Calculated properties

r²SCAN+rVV10 gives the etch step (*O)SiF3 + CH2F2(g) → *OCH2F + SiF4(g) (CH2F2 breaking the last Si-O back bond; once the site has reacted with 2 HF) on hydroxylated (101) face of α-cristobalite (SiO$_2$) bearing 4.9 Q³ silanols per nm² (1.63 nm² cell) a position of the slab's highest filled level prior to reaction, with the vacuum level set to zero of -8.26 eV, a LUMO level of the slab before the etch step (E$_{vac}$ = 0) of -1.62 eV and a difference in outward supercell dipole between the transition state and the starting surface (TS minus surface) of -0.25 e Å.